{"compound": "ScInN2", "space_group": "R-3m", "system": "+1.5% biaxial strain in the (0001) plane", "method": "r2SCAN", "E_strained − E_unstrained [meV atom⁻¹]": 7.115, "average of the two in-plane principal stresses (tension taken as positive) [GPa]": 6.470}
{"compound": "NaPt2Te3", "space_group": "R-3m", "method": "PET-OMAD-S+D3(BJ) (machine-learned potential)", "remark": "doubtful: it relaxed to a cell whose proportions differ from the given one's by over 8%", "elastic stiffness c44 [GPa]": 4.96, "Hill-averaged Poisson ratio": 0.408}
{"compound": "Ta5Mo3", "space_group": "Cmmm", "method": "MS0", "electronic density of states near the Fermi level (within about 0.2 eV) [states/eV per atom]": 0.822}
{"compound": "WRu", "space_group": "Pmma", "system": "keeping the WPt lattice", "method": "PBEsol", "min. optical phonon freq. at Γ (imag. as negative) [cm^-1]": 50.41}
{"compound": "NbWC", "space_group": "P3m1", "method": "r2SCAN", "average volume per atom [Å³ per atom]": 13.2}
{"compound": "Co2As2O7", "space_group": "C2/m", "system": "pressurized to 15 GPa", "method": "PBEsol0", "calculated band-gap energy [eV]": 4.44}
{"compound": "RbMgBi", "space_group": "P4/nmm", "system": "-0.75% biaxial strain in the (110) plane", "method": "PET-OMat-S (machine-learned potential)", "remark": "without LO-TO splitting", "highest optical phonon frequency at Γ [cm^-1]": 230}
{"compound": "VSTe", "space_group": "P3m1", "method": "r²SCAN+D3(BJ)", "E_f [eV atom⁻¹]": -0.77}
{"compound": "wurtzite BeS", "space_group": "P63mc", "system": "+1% (0001) biaxial strain", "method": "PET-MAD-S 1.6 (machine-learned potential)", "E_strained − E_unstrained [meV atom⁻¹]": 2.079, "average of the two in-plane principal stresses (tension taken as positive) [GPa]": 2.260}
{"compound": "CsRbMg2As2", "space_group": "P4mm", "method": "PBEsol", "Debye temperature from elastic constants [K]": 215.0}
{"compound": "PtLiZn", "space_group": "I4mm", "method": "HSE06", "average volume per atom [Å³ per atom]": 13.4}
{"compound": "RbBaSrO6I", "space_group": "R3", "system": "keeping the CsBaSrO6I lattice", "method": "PBEsol", "remark": "without LO-TO splitting", "highest optical phonon frequency at Γ [cm^-1]": 664}